DFT results

[HSE] KCoS2 in R-3m: calculated minimum direct band gap = 2.53 eV
[r²SCAN] YPd5Al2 in I4/mmm: volume per atom = 15.7 A^3/atom